DFT-r2SCAN predicts that the (103) face of tetragonal Sr4In2N (I41/amd, no. 141) (2 Sr termination above In) has a surface energy of 0.66 J/m2. DFT-r2SCAN predicts that the (103) face of tetragonal NpRh2Ge2 (I4/mmm, no. 139) (Rh termination above Ge) has a surface energy of 1.23 J/m2.